Calculated properties

rev-vdW-DF2 on r2SCAN+rVV10 geometries run on regular-density glassy SiO₂ (structure created by bond switching), reaction Si-O + HCl → Si-Cl + H-O of one molecule with one Si-O bond, site selected for a low-lying product state, Si–O distance 1.63 Å, first shell of 4 O for the attacked Si and 2 Si for the leaving O, Si–O–Si = 130° (remark: barely checked against measurements; the glass is a bond-switching model; probably about 0.2 eV too low, to judge by coupled cluster on molecules) finished: saddle-point energy (isolated molecule + pristine glass taken as zero) = 0.84 eV, activation energy relative to the molecule's lowest-energy state next to the bond = 1.10 eV
r2SCAN on r2SCAN+rVV10 geometries run on BPSG dielectric containing three boron and two phosphorus atoms per 14 silicon atoms (represented by Si₂₈B₆P₄O₇₅), reaction Si-O + CH3OH → Si-OCH3 + H-O of one molecule with one Si-O bond, attack on Si bonded to 4 O, cleaving one typical 1.6 Å bond to O that bridges 2 Si at 138° (remark: barely checked against measurements; the glass is a bond-switching model; probably about 0.2 eV too low, to judge by coupled cluster on molecules; a higher saddle may lie on the way) finished: saddle-point energy (isolated molecule + pristine glass taken as zero) = 2.12 eV, activation energy relative to the molecule's lowest-energy state next to the bond = 1.62 eV
r2SCAN+rVV10 run on H-containing amorphous SiBCN (8 at.% H, simulated as Si₂₈B₂₄N₅₄C₈H₁₀), reaction Si-N + HBr → Si-Br + H-N of one molecule with one Si-N bond, a single 1.67 Å bond taken as typical, Si under attack has 3 Si–N and 1 Si–C bonds, leaving N bridges 3 Si with angles of 124° and 140° to the attacked bond (remark: barely checked against measurements; the glass is a bond-switching model; other bonds change too; this glass's gap and easiest reactions may be those of defects; probably about 0.2 eV too low, to judge by coupled cluster on molecules; the attacked bond doesn't fully break) finished: saddle-point energy (isolated molecule + pristine glass taken as zero) = 6.82 eV, activation energy relative to the molecule's lowest-energy state next to the bond = 0.17 eV
rev-vdW-DF2 on r2SCAN+rVV10 geometries run on amorphous GeS2, reaction S-S + H2O → S-OH + H-S of one molecule with one S-S bond, at one 2.06 Å bond picked for a low transition state, with the attacked S bonded to 1 S and 1 Ge, and the leaving S to 1 S and 1 Ge at an angle of 100° to the bond (remark: barely checked against measurements; a learned potential made the glass; other bonds change too; probably about 0.2 eV too low, to judge by coupled cluster on molecules; the highest of 2 saddles) finished: saddle-point energy (isolated molecule + pristine glass taken as zero) = 1.55 eV, activation energy relative to the molecule's lowest-energy state next to the bond = 1.99 eV
HSE06-D3(BJ)//r2SCAN+rVV10 run on β-Si3N4(0001) with 6.0 NH2 and 6.0 NH per nm², etch step (*N)2(*NH)Si(SH) + HF(g) + H2O(g) → (*N)2SiF(SH) + *NH2 + H2O(g) (HF breaking the Si-N back bond (to *NH), with H2O as the proton's relay), 1.50 nm² cell (remark: r2SCAN+rVV10 missed its lab check on barriers; a higher saddle may lie on the way; the path runs on past a lower adduct) finished: relative TS energy (separated reactants = 0) = 0.99 eV, ΔE‡_rev (from an intermediate) = 1.22 eV
PBE0-D3(BJ) on r2SCAN+rVV10 geometries run on GeSe₂ in the amorphous state, reaction Ge-Se + H2O → Ge-OH + H-Se of one molecule with one Ge-Se bond, attack on Ge bonded to 4 Se, cleaving one typical 2.4 Å bond to Se that bridges 2 Ge at 101° (remark: barely checked against measurements; a learned potential made the glass; probably about 0.2 eV too low, to judge by coupled cluster on molecules; the highest of 2 saddles) finished: saddle-point energy (isolated molecule + pristine glass taken as zero) = 1.08 eV, activation energy relative to the molecule's lowest-energy state next to the bond = 1.44 eV
r2SCAN on r2SCAN+rVV10 geometries run on As₂Se₃ in the amorphous state, reaction As-As + HCl → As-Cl + H-As of one molecule with one As-As bond, single As–As bond (2.55 Å) chosen for a low TS energy, attacked As with 2 Se and 1 As neighbours, leaving As with 1 Se and 2 As neighbours at angles of 85° and 101° to the bond (remark: barely checked against measurements; a learned potential made the glass; probably about 0.2 eV too low, to judge by coupled cluster on molecules; the highest of 2 saddles; a higher saddle may lie on the way) finished: saddle-point energy (isolated molecule + pristine glass taken as zero) = 0.83 eV, activation energy relative to the molecule's lowest-energy state next to the bond = 1.00 eV
rev-vdW-DF2 on r2SCAN+rVV10 geometries run on ZnSnO₃ in the amorphous state, reaction Zn-O + NH3 → Zn-NH2 + H-O of one molecule with one Zn-O bond, one representative 2.1 Å bond forming angles of 89°, 107° and 148° at O, with 6 O ligands on the attacked Zn and 3 Zn and 1 Sn on the leaving O (remark: barely checked against measurements; a learned potential made the glass; other bonds change too; probably about 0.2 eV too low, to judge by coupled cluster on molecules; the search is unsure in glasses with a metal; the energy may include a settling of the glass) finished: saddle-point energy (isolated molecule + pristine glass taken as zero) = 1.91 eV
PBE0-D3(BJ) on r2SCAN+rVV10 geometries run on hydrogenated amorphous carbon (a-C:H) with 36% H (modelled as C96H54), reaction C=C + HBr → C(Br)-CH of one molecule with one C=C bond, at one 1.34 Å bond picked as typical, with the attacked C bonded to 1 H and 2 C, and the double bond's other C to 3 C at angles of 113° and 127° to the bond (remark: barely checked against measurements; the glass is a bond-switching model; probably about 0.2 eV too low, to judge by coupled cluster on molecules; the highest of 2 saddles) finished: saddle-point energy (isolated molecule + pristine glass taken as zero) = 1.71 eV
PBE0-D3(BJ) on r2SCAN+rVV10 geometries run on CH₂-bridged OSG (SiCOH) with CH₂ at 25% of the bridging sites (modeled as Si₃₂C₁₆O₄₈H₃₂), reaction Si-C + H2S → Si-SH + H-C of one molecule with one Si-C bond, for one representative 1.86 Å Si–C bond, attacked Si coordinated by 2 O and 2 C, leaving C by 2 H and 2 Si, at 107°, 110° and 115° to the breaking bond (remark: barely checked against measurements; the glass is a bond-switching model; probably about 0.2 eV too low, to judge by coupled cluster on molecules) finished: saddle-point energy (isolated molecule + pristine glass taken as zero) = 2.57 eV, activation energy relative to the molecule's lowest-energy state next to the bond = 3.08 eV
r2SCAN on r2SCAN+rVV10 geometries run on amorphous GeSe, reaction Ge-Ge + H2O → Ge-OH + H-Ge of one molecule with one Ge-Ge bond, at one 2.5 Å bond picked as typical, with the attacked Ge bonded to 2 Se and 2 Ge, and the leaving Ge to 2 Se and 2 Ge at angles of 92°, 99° and 144° to the bond (remark: barely checked against measurements; a learned potential made the glass; probably about 0.2 eV too low, to judge by coupled cluster on molecules) finished: saddle-point energy (isolated molecule + pristine glass taken as zero) = 1.78 eV, activation energy relative to the molecule's lowest-energy state next to the bond = 2.11 eV
r2SCAN+rVV10 run on hydrogenated amorphous silicon, with 10% H (modelled as H12Si108), reaction Si-H + CH3OH → Si-OCH3 + H2 of one molecule with one Si-H bond, at one 1.5 Å bond picked for a low transition state, with the attacked Si bonded to H at 1.50, Si at 2.35, Si at 2.45 and Si at 2.49 Å, and the leaving H to 1 Si (remark: barely checked against measurements; a learned potential made the glass; other bonds change too; some cells of the glass have a lower form; probably about 0.2 eV too low, to judge by coupled cluster on molecules; counted from a lower form of the glass) finished: saddle-point energy (isolated molecule + pristine glass taken as zero) = 1.21 eV
rev-vdW-DF2 on r2SCAN+rVV10 geometries run on H-containing amorphous SiOCN (11 at.% H, simulated as Si₄₀O₄₀N₁₈C₁₀H₁₄), reaction Si-C + CH3OH → Si-OCH3 + H-C of one molecule with one Si-C bond, Si–C scission at a site chosen as representative, 1.88 Å bond, target Si bound to 2 O, 1 N and 1 C, leaving-group C to 2 H and 2 Si at 106°, 106° and 129° to the cleaved bond (remark: barely checked against measurements; the glass is a bond-switching model; probably about 0.2 eV too low, to judge by coupled cluster on molecules) finished: saddle-point energy (isolated molecule + pristine glass taken as zero) = 1.98 eV, activation energy relative to the molecule's lowest-energy state next to the bond = 1.84 eV
rev-vdW-DF2 on r2SCAN+rVV10 geometries run on amorphous SiO₂ with one OH group per six Si atoms (Si₃₆O₇₅H₆ model), reaction Si-O + CH3OH → Si-OCH3 + H-O of one molecule with one Si-O bond, attack on Si bonded to 4 O, cleaving one typical 1.61 Å bond to O that bridges 2 Si at 156° (remark: barely checked against measurements; the glass is a bond-switching model; probably about 0.2 eV too low, to judge by coupled cluster on molecules) finished: saddle-point energy (isolated molecule + pristine glass taken as zero) = 1.43 eV, activation energy relative to the molecule's lowest-energy state next to the bond = 1.81 eV
PBE0-D3(BJ) on r2SCAN+rVV10 geometries run on La₂Hf₂O₇ in the amorphous state, reaction La-O + H2O → La-OH + H-O of one molecule with one La-O bond, one 2.42 Å bond, chosen for its low-lying saddle point, between the attacked La (bonded to 6 O) and the leaving O (bonded to 1 Hf and 2 La, at 104° and 131° to the bond) (remark: barely checked against measurements; a learned potential made the glass; other bonds change too; probably about 0.2 eV too low, to judge by coupled cluster on molecules; the search is unsure in glasses with a metal; the attacked bond doesn't fully break; the energy may include a settling of the glass) finished: saddle-point energy (isolated molecule + pristine glass taken as zero) = -0.91 eV
r2SCAN on r2SCAN+rVV10 geometries run on Si₄O₅N₂ in the amorphous state, reaction Si-N + HBr → Si-Br + H-N of one molecule with one Si-N bond, one representative 1.73 Å bond, attacked Si coordinated by 3 O and 1 N, leaving N by 3 Si at 111° and 117° to that bond (remark: barely checked against measurements; a learned potential made the glass; probably about 0.2 eV too low, to judge by coupled cluster on molecules; the highest of 2 saddles; the attacked bond doesn't fully break) finished: saddle-point energy (isolated molecule + pristine glass taken as zero) = 2.33 eV, activation energy relative to the molecule's lowest-energy state next to the bond = 2.43 eV